CaMnCoSi2 [I-4m2] was studied in DFT (r2SCAN), where its n(Mn 3d) per atom summed over filled states equals 5.8, its centre of gravity of the occupied Mn 3d states with respect to the Fermi energy equals -2.82 eV, its n(Co 3d) per atom summed over filled states equals 8.0, its centre of gravity of the occupied Co 3d states with respect to the Fermi energy equals -1.88 eV, its n(Si 3p) per atom summed over filled states equals 3.4 and its centre of gravity of the occupied Si 3p states with respect to the Fermi energy equals -3.19 eV.